Calculated properties

gas-phase reaction Hf(NEtMe)(OMe)3 → HfH(OMe)3 + MeN=CHMe
functional: transition-state theory on CCSD(T)//PBE0-D3(BJ)
remark: not checked against measurements; the saddle lies below the separated products
log10 of the high-pressure rate constant in s⁻¹ (300 °C): -2.9
log10 of the high-pressure rate constant in s⁻¹ (400 °C): -0.5

amorphous indium-zinc oxide (1:2 In:Zn), metal atom (of those within 4 Å) whose 1s level changes most at an O vacancy (charge +2)
functional: LAK ΔSCF on r²SCAN geometries
remark: not checked against measurements; a learned potential made the glass; some sites include a lasting rearrangement of the glass
scatter (1σ) of the core-level Zn 2p binding-energy shift (over 22 sites where that is Zn): 0.35 eV

amorphous HfO2 film on a monolayer of WSe2, W atom (bonded to 1 F at 2.22 Å and 5 Se at 2.49 to 2.53 Å; bonded to the added F; 3.1 Å into the monolayer WSe2 from the other interface) at a Se vacancy with added 2 F (charge 0; 1.3 Å into the monolayer WSe2 from the interface) in a stack
functional: r²SCAN ΔSCF on HSE06+D3(BJ) geometries
remark: atoms' shifts narrowly missed their lab check; one small model of the interface
core-level W 4f binding-energy shift (relative to the mean line inside the monolayer WSe2 without the defect): 0.57 eV

O diffusion toward the bulk at the Si-terminated Mo3Si(110) surface, 1.5 O nm⁻², initial state: lowest-energy site ≤ 2.15 Å deep, final state: lowest-energy site 2.15–4.3 Å deep
functional: BEEF-vdW on rescaled rev-vdW-DF2 geometries
remark: not checked against measurements; not the effective barrier, as the route passes a lower minimum that would trap the atom
energy of the saddle point relative to the starting site (without zero-point energy): 0.67 eV

Si-decorated Σ13 [001](510) symmetrical tilt boundary in fcc copper, solute coverage 1.02 atoms/nm²
functional: PBEsol
remark: the same calculation in r2SCAN missed its lab check
segregation energy from its most stable site in bulk Cu (negative if bound) (most stable site): -0.33 eV

reaction MoH2(cyclo[CCHCHCHCH])(Cp)* → MoH2(Cp)* + cyclo[CCHCHCHCH]* on Si-terminated Mo5Si3(110)
functional: optB88-vdW//rev-vdW-DF2
remark: this method puts whole depositions too far uphill
reaction energy (each species adsorbed separately): -0.86 eV

zincblende indium(III) phosphide, vacancy-assisted diffusion of substitutional Sc on In sites, path: the lowest for long-range travel, charge -3
functional: PBEsol
migration barrier: 1.44 eV

alpha-aluminum oxide (space group R-3c), Re at the Al position (ReAl), total magnetic moment 0 μB for q = +4 and 1 μB for q = +3
functional: DD-r²SCAN
remark: an unsure charge correction
transition level above valence band (+4/+3): 1.19 eV
transition level below conduction band (+4/+3): 8.96 eV

SiO2(101) (α-cristobalite, 4.9 single silanols/nm²), band of the wag of CH2 bonded to C and Mo (mixed with the rock of CH3 bonded to C; one mode per cell) at the reacting site after the step O-MoCl4* + BEt3 → O-MoEtCl3* + BEt2Cl (earlier: MoCl5 binds at O-H and loses Cl as HCl), slab model with a cell area of 1.6 nm²
functional: r²SCAN+rVV10
remark: not checked against measurements; the product may have lower forms
infrared intensity (per cell, field normal to the surface): 1.0 km/mol

reaction TiCpCl3(g) + 7/2 SiH3N(CH3)2(g) → TiSi2(s) + 7/2 CH3NCH2(g) + 3/2 SiCl2(g) + 5/2 C2H2(g) + 7 H2(g)
functional: ωB97M(2) with measured sublimation enthalpies and rev-vdW-DF2's formation energy of the solid
remark: the same calculation in ωB97M-V missed its lab check
reaction enthalpy at 298 K: 12.01 eV

the transition state of the gas-phase ligand exchange HfI4 + SiH2Cl2 → HfHI3 + SiHCl2I, singlet path
functional: ωB97X-D3(BJ)
Hf-I distance (breaking bond): 2.86 Å
Hf-I Mayer bond order (breaking bond): 0.63
Si-H distance (breaking bond): 1.58 Å
Si-H Mayer bond order (breaking bond): 0.58
Hf-H distance (forming bond): 2.00 Å
Hf-H Mayer bond order (forming bond): 0.31

cobalt disilicide (space group Fm-3m), CaF2-type, under uniaxial tensile stress along [221]
functional: r2SCAN
shortest Si-Si distance (among the unstrained crystal's neighbours, at the first peak of stress): 2.5 Å
longest Si-Si distance (among the unstrained crystal's neighbours, at the first peak of stress): 2.88 Å
shortest Co-Si distance (among the unstrained crystal's neighbours, at the first peak of stress): 2.31 Å
longest Co-Si distance (among the unstrained crystal's neighbours, at the first peak of stress): 2.38 Å